Relaxed structures from a DFT study of Ti substituting for Si at the coincidence interface of Si-terminated CoSi2(111) with Ru(0001)

They can include metastable forms and reference structures, such as a clean host or a free molecule. Learned potentials proposed many of the starting structures, and made any amorphous part.

A slab (Co35Ru52Si69Ti), relaxed in r2SCAN with the first 34 atoms held:
157
Lattice="9.3964 3.255 0 -7.5171 6.51 0 0 0 34.78" pbc="T T F"
Ru 3.912 2.855 12.574
Ru 2.38 4.944 12.574
Ru 4.955 5.226 12.574
Ru -1.651 2.217 12.725
Ru 1.214 2.445 12.683
Ru 6.659 3.095 12.683
Ru -4.788 6.826 12.725
Ru 0.772 7.237 12.725
Ru 3.374 7.486 12.683
Ru -3.25 4.467 12.837
Ru -0.377 4.727 12.837
Ru -2.039 7.086 12.837
Ru 9.387 3.257 13.3
Si -0.111 2.362 14.631
Si -5.432 5.419 14.631
Si -1.889 5.427 14.641
Si -0.124 8.499 14.631
Si 3.792 1.951 14.658
Si 1.656 5.5 14.658
Si 5.798 5.575 14.658
Co 3.749 4.342 14.96
Co 1.771 1.116 15.12
Co 7.531 4.242 15.12
Co 1.944 7.668 15.12
Co -3.706 4.341 15.526
Co -0.04 4.396 15.526
Co -1.921 7.544 15.526
Si 1.897 3.27 16.08
Si 5.603 3.274 16.08
Si 9.387 3.257 16.092
Si 3.747 6.482 16.08
Si -1.857 3.215 16.226
Si -3.821 6.505 16.226
Si 0.011 6.56 16.226
Ru 1.298 0.908 6.505
Ru -3.038 2.942 6.517
Ru -0.306 3.17 6.519
Ru 2.449 3.412 6.503
Ru 5.206 3.676 6.503
Ru 7.95 3.931 6.504
Ru -4.63 5.182 6.52
Ru -1.886 5.424 6.522
Ru 0.841 5.671 6.517
Ru 3.6 5.932 6.504
Ru -3.463 7.665 6.516
Ru -0.722 7.922 6.518
Ru 2.006 8.181 6.504
Ru -1.592 2.255 8.539
Ru 1.123 2.482 8.516
Ru 3.912 2.736 8.513
Ru 6.674 2.993 8.517
Ru 9.388 3.256 8.533
Ru 2.28 5.003 8.514
Ru 5.059 5.282 8.514
Ru -4.779 6.754 8.539
Ru 0.709 7.266 8.539
Ru 3.455 7.546 8.518
Ru -3.184 4.533 8.562
Ru -0.466 4.749 8.562
Ru -2.012 6.995 8.561
Ru 2.43 3.393 10.542
Ru 5.231 3.674 10.542
Ru 3.588 5.959 10.542
Ru -3.04 2.961 10.634
Ru 0.824 5.664 10.634
Ru -3.447 7.659 10.634
Ru 1.266 0.893 10.66
Ru -0.296 3.167 10.681
Ru 7.978 3.916 10.661
Ru -4.642 5.178 10.681
Ru -1.888 5.429 10.722
Ru -0.728 7.937 10.682
Ru 2.003 8.217 10.66
Si 3.749 4.342 17.512
Si 1.849 1.097 17.563
Si 7.512 4.317 17.561
Si 1.89 7.61 17.564
Si -3.768 4.334 17.754
Si -0.008 4.347 17.753
Si -1.892 7.596 17.755
Co 1.914 3.245 18.36
Co 5.619 3.305 18.361
Co 9.387 3.256 18.364
Co 3.712 6.476 18.372
Co -1.883 3.209 18.475
Co -3.811 6.525 18.467
Co 0.027 6.54 18.477
Si 0.029 2.158 19.184
Si 3.765 2.192 19.193
Si -5.678 5.401 19.19
Si -1.892 5.425 19.215
Si 1.878 5.398 19.211
Si 5.601 5.429 19.207
Si -0.017 8.72 19.188
Si 1.883 3.254 20.691
Si 5.634 3.259 20.691
Si 9.388 3.254 20.698
Si -3.776 6.507 20.748
Si 3.743 6.504 20.709
Si -1.886 3.252 20.765
Si -0.005 6.508 20.765
Co 0.014 2.167 21.482
Co 3.759 2.175 21.471
Co -5.661 5.417 21.493
Co -1.897 5.43 21.508
Co 1.875 5.412 21.512
Co 5.618 5.414 21.501
Co -0.01 8.688 21.492
Si 7.52 4.347 22.246
Si 1.87 1.073 22.268
Si -3.778 4.327 22.253
Si -0.015 4.337 22.254
Si 3.749 4.345 22.281
Si -1.876 7.595 22.275
Si 1.864 7.589 22.268
Si 3.755 2.166 23.674
Si 0.012 2.165 23.785
Si -5.665 5.422 23.795
Si -1.892 5.432 23.799
Si 1.887 5.431 23.807
Si 5.623 5.409 23.797
Si 0.001 8.662 23.796
Co 1.91 1.092 24.602
Co -3.782 4.296 24.557
Co 3.749 4.298 24.612
Co 7.555 4.347 24.551
Co -0.033 4.364 24.558
Co -1.912 7.612 24.607
Co 1.87 7.589 24.591
Si -1.886 3.251 25.338
Si 1.747 3.317 25.295
Si 5.761 3.322 25.291
Si -3.762 6.36 25.294
Si -0.009 6.511 25.374
Si 3.744 6.499 25.37
Si 1.883 9.758 25.363
Ti 3.756 2.165 26.226
Si 0.013 4.322 26.89
Si 7.493 4.326 26.887
Si -3.763 4.357 26.89
Si 1.872 7.589 26.904
Si 1.738 0.999 26.983
Si 3.751 4.493 26.993
Si -1.745 7.511 26.988
Co -1.884 3.248 27.612
Co 1.894 3.23 27.604
Co 5.609 3.242 27.6
Co -3.758 6.531 27.602
Co 0.037 6.463 27.689
Co 3.765 6.562 27.684
Co 1.819 9.742 27.678
Si -0.038 2.188 28.299
Si -5.635 5.426 28.335
Si -1.89 5.377 28.302
Si 1.873 5.409 28.341
Si 5.671 5.436 28.3
Si -0.011 8.679 28.337

A slab (Co35Ru52Si69Ti), relaxed in r2SCAN with the first 34 atoms held:
157
Lattice="9.3964 3.255 0 -7.5171 6.51 0 0 0 34.78" pbc="T T F"
Ru 3.912 2.855 12.574
Ru 2.38 4.944 12.574
Ru 4.955 5.226 12.574
Ru -1.651 2.217 12.725
Ru 1.214 2.445 12.683
Ru 6.659 3.095 12.683
Ru -4.788 6.826 12.725
Ru 0.772 7.237 12.725
Ru 3.374 7.486 12.683
Ru -3.25 4.467 12.837
Ru -0.377 4.727 12.837
Ru -2.039 7.086 12.837
Ru 9.387 3.257 13.3
Si -0.111 2.362 14.631
Si -5.432 5.419 14.631
Si -1.889 5.427 14.641
Si -0.124 8.499 14.631
Si 3.792 1.951 14.658
Si 1.656 5.5 14.658
Si 5.798 5.575 14.658
Co 3.749 4.342 14.96
Co 1.771 1.116 15.12
Co 7.531 4.242 15.12
Co 1.944 7.668 15.12
Co -3.706 4.341 15.526
Co -0.04 4.396 15.526
Co -1.921 7.544 15.526
Si 1.897 3.27 16.08
Si 5.603 3.274 16.08
Si 9.387 3.257 16.092
Si 3.747 6.482 16.08
Si -1.857 3.215 16.226
Si -3.821 6.505 16.226
Si 0.011 6.56 16.226
Ru 1.298 0.908 6.505
Ru -3.039 2.942 6.517
Ru -0.306 3.17 6.52
Ru 2.449 3.412 6.504
Ru 5.206 3.676 6.503
Ru 7.95 3.931 6.504
Ru -4.631 5.182 6.52
Ru -1.886 5.424 6.523
Ru 0.841 5.671 6.517
Ru 3.6 5.933 6.504
Ru -3.463 7.665 6.517
Ru -0.722 7.922 6.518
Ru 2.006 8.181 6.504
Ru -1.592 2.255 8.539
Ru 1.123 2.482 8.517
Ru 3.912 2.736 8.513
Ru 6.674 2.993 8.517
Ru 9.387 3.256 8.533
Ru 2.28 5.003 8.514
Ru 5.059 5.282 8.514
Ru -4.779 6.754 8.539
Ru 0.709 7.266 8.539
Ru 3.455 7.546 8.518
Ru -3.184 4.534 8.562
Ru -0.466 4.749 8.562
Ru -2.012 6.995 8.561
Ru 2.43 3.394 10.542
Ru 5.231 3.674 10.542
Ru 3.588 5.96 10.542
Ru -3.04 2.961 10.634
Ru 0.824 5.664 10.634
Ru -3.448 7.659 10.634
Ru 1.266 0.893 10.66
Ru -0.296 3.168 10.681
Ru 7.978 3.916 10.661
Ru -4.642 5.178 10.681
Ru -1.888 5.428 10.723
Ru -0.728 7.937 10.682
Ru 2.004 8.217 10.661
Si 3.751 4.341 17.513
Si 1.851 1.097 17.57
Si 7.511 4.318 17.562
Si 1.894 7.609 17.556
Si -0.009 4.343 17.748
Si -1.892 7.6 17.748
Si -3.766 4.335 17.752
Co 1.913 3.25 18.373
Co 5.619 3.302 18.379
Co 3.715 6.476 18.377
Co 1.868 9.759 18.363
Co -1.882 3.21 18.48
Co -3.801 6.53 18.476
Co 0.03 6.539 18.453
Si 0.028 2.147 19.179
Si 3.759 2.195 19.202
Si -5.67 5.407 19.178
Si -1.894 5.42 19.226
Si 1.887 5.4 19.22
Si 5.603 5.432 19.204
Si -0.015 8.724 19.198
Si 0.001 6.517 20.65
Si 1.881 3.258 20.701
Si 5.643 3.275 20.707
Si 3.746 6.489 20.706
Si 1.868 9.758 20.69
Si -1.899 3.258 20.758
Si -3.758 6.508 20.756
Co -0.001 2.133 21.48
Co 3.739 2.198 21.503
Co -5.625 5.425 21.48
Co -1.845 5.445 21.55
Co 1.841 5.435 21.548
Co 5.623 5.43 21.507
Co -0.01 8.653 21.529
Si -0.001 4.2 22.216
Si -1.989 7.667 22.217
Si 1.977 7.659 22.207
Si 1.878 1.078 22.254
Si -3.765 4.341 22.266
Si 3.752 4.346 22.268
Si 7.507 4.343 22.257
Ti -0.005 6.502 23.228
Si 3.788 2.133 23.831
Si 0.013 2.2 23.818
Si -5.684 5.407 23.816
Si 5.633 5.42 23.81
Si -2.044 5.33 23.898
Si 2.032 5.322 23.898
Si 0.002 8.861 23.882
Co 1.879 1.074 24.552
Co -3.837 4.313 24.59
Co 3.813 4.281 24.594
Co -0.002 4.385 24.575
Co 7.532 4.411 24.584
Co -1.829 7.562 24.577
Co 1.827 7.561 24.569
Si 0.014 0.018 25.351
Si 1.892 3.216 25.357
Si -1.902 3.261 25.379
Si 5.659 3.258 25.377
Si -3.79 6.504 25.361
Si 3.754 6.481 25.376
Si 0 4.23 26.837
Si -1.965 7.631 26.839
Si 1.959 7.637 26.833
Si 1.879 1.075 26.878
Si -3.791 4.309 26.893
Si 3.793 4.315 26.897
Si 7.513 4.368 26.889
Co -0.002 6.498 26.895
Co 1.882 3.246 27.647
Co 1.873 9.759 27.641
Co 5.653 3.235 27.671
Co -1.88 3.261 27.673
Co -3.759 6.497 27.652
Co 3.737 6.494 27.67
Si -1.804 5.467 28.062
Si 1.788 5.458 28.056
Si 0.005 8.576 28.057
Si 0.009 2.167 28.321
Si 3.753 2.151 28.324
Si -5.653 5.426 28.318
Si 5.63 5.42 28.34
